Calculated properties

Task: estimate the DD-RSH-CAM result for O vacancy in berlinite (AlPO4) (space group P3121) (site 6c at 0.12 0.71 0.27) (remark: further charges may be stable).
Answer: ε(2+/0) − E$_{v}$ 4.74 eV and E$_{c}$ − ε(2+/0) 6.19 eV

Task: estimate the r2SCAN result for the (010) surface of B33 NiZr (space group #63) (terminated by Zr over Ni).
Answer: outward displacement of the outermost Zr atoms relative to the slab centre -0.05 Å

Q: What does HSE06 give for O-site C neighboring H at an interstitial site (C$_\text{O}$–H$_\text{i}$) in monoclinic HfO$_{2}$?
A: The pair binding energy (positive means attraction) for Fermi level in the middle of the gap is 1.56 eV, the pair binding energy (positive means attraction) for Fermi level at the conduction band minimum is -0.19 eV and the pair binding energy (positive means attraction) for neutral defects is 4.14 eV.

Task: estimate the r2SCAN with HSE06 band edges result for a missing Bi atom in titanium iridium bismuth arsenide (Ti2Ir2BiAs) (space group Pm, monoclinic) (Wyckoff position 1a at (0.49, 0, 0.01), chemical potentials most favourable to the defect).
Answer: defect formation energy at mid-gap 3.81 eV

Q: What does r2SCAN with HSE06 band edges give for Sr-site La (La$_\text{Sr}$) in Cu$_{2}$SrGeSe$_{4}$ (space group #40) (under the most favorable growth conditions for the defect)?
A: The ΔE$_{f}$(q = +1) with the Fermi energy at the VBM is -0.16 eV and the ΔE$_{f}$(q = -1) with the Fermi energy at the VBM is 2.90 eV.

Task: estimate the r2SCAN result for a (031)-oriented surface of RbLi6B2O6F (space group Pnma) (0.5 F (out of Li2B2O2F) termination above half a layer of Rb, 0.5 Li (out of 2 Li), 1.5 Li (out of 2 Li), half a layer of Rb, O, LiO, O, Li2B2O2F0.5 (out of Li2B2O2F) and LiO, from the bulk band edges).
Answer: valence band maximum below the vacuum level 5.2 eV

Q: What does r2SCAN give for the (10-11) surface of Y$_{2}$NS (space group #166) (terminated by a half-occupied layer of N over Y)?
A: The surface formation energy is 1.4 J m⁻².

Q: What does r2SCAN give for a neutral vacancy on the C sublattice (V$_\text{C}$) in AlCr$_{2}$TiC$_{2}$ (space group #194) (μ_C at the C-rich limit)?
A: The formation energy without structural relaxation is 1.63 eV and the change in total magnetization is 0.9 μ_B.

Task: estimate the r2SCAN with HSE06 band edges result for a vacancy on the Ge sublattice (V$_\text{Ge}$) in Ge$_{7}$Si$_{9}$ (space group #6) (1a site (0.63, 0, 0.63), most favorable growth conditions for the defect).
Answer: defect formation energy at mid-gap 3.31 eV

Task: estimate the r2SCAN result for the (101) surface of ZnCu$_{2}$Sr$_{2}$O$_{2}$S$_{2}$ (space group #139) (terminated by ZnO over S, from the bulk band edges).
Answer: valence band maximum below the vacuum level 4.4 eV

Task: estimate the r2SCAN result for Hf-site Al neighboring Hf-site Mg (Al$_\text{Hf}$–Mg$_\text{Hf}$) in ZrHfO$_{4}$ (space group #7) (ordered arrangement of the alloy atoms).
Answer: metastable ε(2-/3-) − E$_{v}$ 0.84 eV

Task: estimate the r2SCAN result for a neutral vacancy on the Mn sublattice (V$_\text{Mn}$) in L12 IrMn$_{3}$ (μ_Mn at the Mn-rich limit).
Answer: formation energy without structural relaxation 2.23 eV and change in total magnetization -3.5 μ_B

Task: estimate the r2SCAN+rVV10 with HSE06 band edges result for the Te self-interstitial (Te$_\text{i}$) in sulvanite-type VCu$_{3}$Te$_{4}$ (space group #215) (remark: further charges may be stable).
Answer: ε(2+/+) − E$_{v}$ 0.29 eV, E$_{c}$ − ε(2+/+) 0.80 eV, ε(+/-) − E$_{v}$ 0.58 eV and E$_{c}$ − ε(+/-) 0.52 eV

Q: What does HSE06 give for GaBiS$_{3}$ (space group #40)?
A: The calculated electronic band gap of a single layer is 2.65 eV.

Q: What does HSE06 give for the (011) surface of AlCuSeS (space group #24) (terminated by Cu over S, from the bulk band edges)?
A: The E$_{vac}$ − E$_{CBM}$ is 3.4 eV.

Task: estimate the HSE06 result for the (110) surface of Sn$_{7}$GeO$_{16}$ (space group #71) (terminated by 4 O over 4 Sn, from the bulk band edges).
Answer: E$_{vac}$ − E$_{CBM}$ 6.5 eV

Task: estimate the r2SCAN+rVV10 result for the (11-20) surface of Bi$_{2}$MnEr$_{6}$ (space group #189) (terminated by 2 Er over MnBi$_{2}$).
Answer: E$_{vac}$ − E$_{F}$ 3.2 eV

Q: What does r2SCAN give for Si-site As neighboring C-site Cl (As$_\text{Si}$–Cl$_\text{C}$) in 4H-SiC (remark: As_Si–Cl_C(+4) may not be converged)?
A: The ε(4+/3+) − E$_{v}$ is -0.18 eV.

Task: estimate the HSE06 result for the (110) facet of AgCuAl2Te4 (space group I-4) (top layer AgAlTe2, then CuAlTe, from the bulk band edges).
Answer: E$_{vac}$ − E$_{CBM}$ 3.4 eV

Task: estimate the r2SCAN result for a neutral vacancy on the Sc sublattice (V$_\text{Sc}$) in C15 Ni$_{2}$Sc (μ_Sc at the Sc-rich limit).
Answer: formation enthalpy 1.6 eV

Q: What does r2SCAN with HSE06 band edges give for the Cl self-interstitial (Cl$_\text{i}$) in UO$_{2}$Cl$_{2}$ (space group #62) (chemical potentials set by the host's decomposition products) (remark: further charges may be stable)?
A: The ΔE$_{f}$(q = +3) with the Fermi energy at the VBM is 0.19 eV, the ΔE$_{f}$(q = +2) with the Fermi energy at the VBM is 0.39 eV, the ΔE$_{f}$(q = +1) with the Fermi energy at the VBM is 0.28 eV, the ΔE$_{f}$(q = 0) with the Fermi energy at the VBM is 2.22 eV and the ΔE$_{f}$(q = -1) with the Fermi energy at the VBM is 4.10 eV.

Task: estimate the r2SCAN+rVV10 result for a neutral vacancy on the Se sublattice (V$_\text{Se}$) in InBiSe (space group #62) (μ_Se at the Se-rich limit).
Answer: formation enthalpy 2.5 eV

Q: What does r2SCAN+rVV10 give for the (100) surface of Hg$_{2}$MgS$_{3}$ (space group #36) (terminated by HgS over MgS)?
A: The surface formation energy is 0.3 J m⁻².

Q: What does r2SCAN give for the (100) surface of NbPt3 (space group Pmmn) (ending in NbPt3 over NbPt3)?
A: The surface formation energy is 1.9 J m⁻².

Task: estimate the r2SCAN+rVV10 with HSE06 band edges result for H at an interstitial site (H$_\text{i}$) in Ga$_{4}$GeSb$_{2}$Te (space group #121) (under the most favorable growth conditions for the defect).
Answer: defect formation energy at mid-gap 1.60 eV

Task: estimate the r2SCAN result for a dilute Sr solute in Ti (space group P6/mmm) (remark: it replaces Ti).
Answer: heat of solution with respect to the pure elemental solute 3.30 eV, enthalpy of solution at saturation 3.30 eV and volume change 16.2 Å³ per solute atom

Task: estimate the DD-RSH-CAM result for Ru on Ba's site in rhombohedral BaTiO3 (space group R3m) (remark: further charges may be stable).
Answer: no-phonon line energy for electron trapping by the defect in charge state +2 2.96 eV, relaxation energy E$_{rel}$ (electron capture, initial charge +2) 1.01 eV, mean energy of the phonons coupled to electron capture by a center of charge +2 73 meV, lower limit of the Huang-Rhys parameter for electron capture at q = +2 14.0, classical energy barrier to non-radiative electron capture by the defect in charge state +2 0.93 eV and emission peak energy for radiative electron capture in charge state +2 1.95 eV

Q: What does r2SCAN give for the (001) surface of Cs$_{2}$Al$_{2}$O$_{9}$P$_{2}$ (space group #2) (terminated by O over Cs)?
A: The surface formation energy is 0.3 J m⁻².

Q: What does r2SCAN with HSE06 band edges give for the Al self-interstitial (Al$_\text{i}$) in Rh2O3(II)-type Al$_{2}$O$_{3}$ (under the most favorable growth conditions for the defect) (remark: further charges may be stable)?
A: The defect formation energy at mid-gap is 4.53 eV.

Task: estimate the r2SCAN result for the (010) surface of In$_{4}$AuEu (space group #63) (terminated by a half-occupied layer of In over In).
Answer: μ$_{loc}$ (topmost Eu atoms) 6.95 μ_B

Q: What does r2SCAN give for a neutral vacancy on the Se sublattice (V$_\text{Se}$) in Be$_{2}$ZnSe$_{3}$ (space group #9) (Wyckoff position 4a at (0.14, 0.1, 0.39), Se-rich limit)?
A: The formation energy without structural relaxation is 4.89 eV and the change in total magnetization is 0.0 μ_B.

Task: estimate the r2SCAN with HSE06 band edges result for H at an interstitial site (H$_\text{i}$) in Cu$_{3}$SbSe$_{3}$ (space group #62) (under the most favorable growth conditions for the defect).
Answer: defect formation energy at mid-gap 1.54 eV